Calculated properties

| Formula | Method | Energy per unit interface area [J m⁻²] |
|---|---|---|
| WSi2/In2AsP(001) interface | r2SCAN | 1.81 |
| CoSi2 on Si(001), with segregated H | r2SCAN | 1.17 |
| ScRh/diamond(110) interface | r2SCAN | 3.77 |
| Pb on AlP(110) | r2SCAN | 0.89 |
| NbIr/Si(111) interface | r2SCAN | -0.08 |
| Nb3Ga on Ga2AsSb(110) | r2SCAN | 0.59 |
| Sc5Si3 on Ge(001) | r2SCAN | -0.10 |
| Zr2Si/CdSe(0001) interface | r2SCAN | -0.20 |
| Ta2C/3C-SiC(001) interface | r2SCAN | 2.51 |
| LaSi/SiGe(110) interface | r2SCAN | 0.16 |
| ScB2/AlN(10-10) interface | r2SCAN | 3.09 |
| Ca5Si3/Si(001) interface, with segregated F | r2SCAN | -1.02 |
| VPt2 on Ge(001) | r2SCAN | 0.41 |
| NbCrN on AlSb(001) | r2SCAN | 0.32 |
| Ni3Si on Si(110), with segregated Sb | r2SCAN | 0.75 |
| NiB/4H-SiC(000-1) interface | r2SCAN | 1.45 |
| TaMoN/c-BN(110) interface | r2SCAN | 2.54 |
| TiAl/BP(110) interface | r2SCAN | 0.91 |
| ErAs/SiGe(110) interface | r2SCAN | 1.00 |
| Hf/diamond(001) interface | r2SCAN | 1.80 |
| LaSi on Si(110), with segregated Pd | r2SCAN | 0.04 |
| CoGa3 on β-Ga2O3(-201) | r2SCAN | 0.90 |
| Hf2Au/BAs(001) interface | r2SCAN | 0.63 |
| HfNi2Si2/InAlP2(001) interface | r2SCAN | 0.79 |